PBEsol+DMFT run on NiPdZn10 in Imm2, +0.75% uniaxial strain along [010] finished: highest long-lived on-site d-electron moment in the paramagnetic (PM) phase = 0.040 μB, largest equal-time local magnetic moment of any d shell = 0.872 μB, quasiparticle mass enhancement factor m*/mb = 1.053
PBEsol+DMFT run on BaCo2F6 (barium cobalt fluoride) in P-31m finished: highest long-lived on-site d-electron moment in the paramagnetic (PM) phase = 2.929 μB, largest equal-time local magnetic moment of any d shell = 2.941 μB
PET-OMAD-S (machine-learned potential) run on Be3Hg3SeTe5 in P3m1, -1% strain applied along the [0001] axis finished: strain energy per atom = 0.697 meV atom⁻¹, stress along the uniaxial loading direction (positive for tension) = -0.866 GPa
CHGNet 0.3.0+D3(BJ) (machine-learned potential) run on Kr in Fm-3m, external pressure of 4 GPa finished: G_Hill = 3.69 GPa, Hill-averaged Young's modulus = 10.27 GPa, C11 = 19.19 GPa, C12 = 14.45 GPa, C44 = 4.96 GPa, Voigt-Reuss-Hill Poisson ratio ν_VRH = 0.393